Simulation summary

| Formula | Functional | Remark | Reaction energy E_rxn, non-interacting separate adsorbates [eV] |
|---|---|---|---|
| the reaction NHN* → N2* + H* on Mo/N-terminated β-Mo2N(001) | rev-vdW-DF2 | not checked against measurements | -0.25 |
| cyclo[CH2CH2CH2CH2CH]* → cyclo[CH2CH2CH2CHCH]* + H* on the Al-terminated (110) surface of Al3Ta | optB88-vdW//rev-vdW-DF2 | not checked against measurements | 0.69 |